DFT-r2SCAN gives strontium lanthanum rhodium oxide (Sr3LaRhO6) (#167) (temp. 300 K) a lattice thermal conductivity (κ_l) along [100] of 3.0 W m⁻¹ K⁻¹, a lattice thermal conductivity κ_l in the b direction of 3.0 W m⁻¹ K⁻¹ and a κ_ph ∥ c of 4.8 W m⁻¹ K⁻¹. r2SCAN+rVV10 gives lanthanum gallium selenide (La5GaSe8) (#82) (temp. 300 K) a lattice thermal conductivity of 0.75 W m⁻¹ K⁻¹, a lattice thermal conductivity κ_pure of isotopically pure material of 0.76 W m⁻¹ K⁻¹, a lattice contribution to the thermal conductivity with 100 nm grains of 0.68 W m⁻¹ K⁻¹, a phononic thermal diffusivity of 0.50 mm²/s, a volumetric heat capacity at constant volume of 1.51 MJ/(m³ K) and a heat-capacity-weighted mean anharmonic linewidth relative to frequency (%) of 5.1. DFT-r2SCAN gives magnesium vanadium nitride (Mg2VN3) (#36) (temp. 300 K) a lattice thermal conductivity (κ_l) along [100] of 30 W m⁻¹ K⁻¹, a lattice thermal conductivity κ_l in the b direction of 36 W m⁻¹ K⁻¹ and a κ_ph ∥ c of 38 W m⁻¹ K⁻¹. DFT-r2SCAN gives SrZrTeO6 (#163) (temp. 600 K) a lattice thermal conductivity (κ_l) along [100] of 3.0 W m⁻¹ K⁻¹, a lattice thermal conductivity κ_l in the b direction of 3.0 W m⁻¹ K⁻¹ and a κ_ph ∥ c of 1.7 W m⁻¹ K⁻¹. r2SCAN+U predicts that olivine FePO4 (temp. 600 K) has a lattice thermal conductivity of 4.1 W m⁻¹ K⁻¹, a lattice thermal conductivity κ_pure of isotopically pure material of 4.1 W m⁻¹ K⁻¹, a lattice contribution to the thermal conductivity with 100 nm grains of 3.1 W m⁻¹ K⁻¹, a phononic thermal diffusivity of 1.3 mm²/s, a volumetric heat capacity at constant volume of 3.13 MJ/(m³ K) and a heat-capacity-weighted mean anharmonic linewidth relative to frequency (%) of 3.6. DFT-r2SCAN gives MgSO4 (#63) (temp. 600 K) a lattice thermal conductivity of 4.5 W m⁻¹ K⁻¹, a lattice thermal conductivity κ_pure of isotopically pure material of 4.5 W m⁻¹ K⁻¹, a lattice contribution to the thermal conductivity with 100 nm grains of 3.9 W m⁻¹ K⁻¹, a phononic thermal diffusivity of 1.4 mm²/s, a volumetric heat capacity at constant volume of 3.19 MJ/(m³ K) and a heat-capacity-weighted mean anharmonic linewidth relative to frequency (%) of 3.3. r2SCAN+U gives calcium nickel tungsten oxide (Ca2NiWO6) (#14) (temp. 300 K) a lattice thermal conductivity (κ_l) along [100] of 5.0 W m⁻¹ K⁻¹, a lattice thermal conductivity κ_l in the b direction of 4.7 W m⁻¹ K⁻¹ and a κ_ph ∥ c of 5.2 W m⁻¹ K⁻¹. r2SCAN+U gives Sr2NiSbO6 (#87) (temp. 600 K) a lattice thermal conductivity (κ_l) along [100] of 2.0 W m⁻¹ K⁻¹, a lattice thermal conductivity κ_l in the b direction of 2.0 W m⁻¹ K⁻¹ and a κ_ph ∥ c of 1.8 W m⁻¹ K⁻¹. r2SCAN+U predicts that magnesium manganese niobium oxide (Mg2MnNbO6) (#1) (temp. 600 K) has a lattice thermal conductivity of 3.9 W m⁻¹ K⁻¹, a lattice thermal conductivity κ_pure of isotopically pure material of 3.9 W m⁻¹ K⁻¹, a lattice contribution to the thermal conductivity with 100 nm grains of 3.2 W m⁻¹ K⁻¹, a phononic thermal diffusivity of 1.1 mm²/s, a volumetric heat capacity at constant volume of 3.60 MJ/(m³ K) and a heat-capacity-weighted mean anharmonic linewidth relative to frequency (%) of 4.2. r2SCAN+rVV10 gives CdGaSbSe (#160) (temp. 600 K) a lattice thermal conductivity of 3.7 W m⁻¹ K⁻¹, a lattice thermal conductivity κ_pure of isotopically pure material of 3.7 W m⁻¹ K⁻¹, a lattice contribution to the thermal conductivity with 100 nm grains of 2.3 W m⁻¹ K⁻¹, a phononic thermal diffusivity of 2.6 mm²/s, a volumetric heat capacity at constant volume of 1.44 MJ/(m³ K) and a heat-capacity-weighted mean anharmonic linewidth relative to frequency (%) of 3.5. r2SCAN+rVV10 gives KMgAs (P4/nmm) (at 600 K) a lattice thermal conductivity (κ_l) along [100] of 2.9 W m⁻¹ K⁻¹, a lattice thermal conductivity κ_l in the b direction of 2.9 W m⁻¹ K⁻¹ and a κ_ph ∥ c of 1.1 W m⁻¹ K⁻¹. DFT-r2SCAN predicts that huanzalaite (MgWO4) (temp. 300 K) has a lattice thermal conductivity (κ_l) along [100] of 6.9 W m⁻¹ K⁻¹, a lattice thermal conductivity κ_l in the b direction of 5.3 W m⁻¹ K⁻¹ and a κ_ph ∥ c of 10 W m⁻¹ K⁻¹. DFT-r2SCAN gives double perovskite Sr2YTaO6 (temp. 300 K) a lattice thermal conductivity (κ_l) along [100] of 3.0 W m⁻¹ K⁻¹, a lattice thermal conductivity κ_l in the b direction of 3.0 W m⁻¹ K⁻¹ and a κ_ph ∥ c of 3.2 W m⁻¹ K⁻¹. DFT-r2SCAN predicts that ZnSc2GeO6 (#146) (temp. 600 K) has a lattice thermal conductivity of 2.9 W m⁻¹ K⁻¹, a lattice thermal conductivity κ_pure of isotopically pure material of 2.9 W m⁻¹ K⁻¹, a lattice contribution to the thermal conductivity with 100 nm grains of 2.5 W m⁻¹ K⁻¹, a phononic thermal diffusivity of 0.83 mm²/s, a volumetric heat capacity at constant volume of 3.55 MJ/(m³ K) and a heat-capacity-weighted mean anharmonic linewidth relative to frequency (%) of 5.1. r2SCAN+rVV10 predicts that CeTeCl (#129) (temp. 300 K) has a lattice thermal conductivity of 3.9 W m⁻¹ K⁻¹, a lattice thermal conductivity κ_pure of isotopically pure material of 4.0 W m⁻¹ K⁻¹, a lattice contribution to the thermal conductivity with 100 nm grains of 3.1 W m⁻¹ K⁻¹, a phononic thermal diffusivity of 2.7 mm²/s, a volumetric heat capacity at constant volume of 1.44 MJ/(m³ K) and a heat-capacity-weighted mean anharmonic linewidth relative to frequency (%) of 1.8. r2SCAN+rVV10 predicts that magnesium telluride (MgTe) (#166) (temp. 300 K) has a lattice thermal conductivity (κ_l) along [100] of 9.2 W m⁻¹ K⁻¹, a lattice thermal conductivity κ_l in the b direction of 9.2 W m⁻¹ K⁻¹ and a κ_ph ∥ c of 1.4 W m⁻¹ K⁻¹.